*CHCHCH(O)CHCCC → *CCHCH(O)CHCCC + *H over Ru(101̄1)
functional: harmonic transition-state theory on rev-vdW-DF2
remark: this method missed its lab check on barriers
log10 of the forward rate constant in s⁻¹ (200 °C): 11.5
log10 of the forward rate constant in s⁻¹ (300 °C): 11.8
log10 of the forward rate constant in s⁻¹ (400 °C): 12.0
log10 of the backward rate constant in s⁻¹ (300 °C, per site at unit coverages): 4.5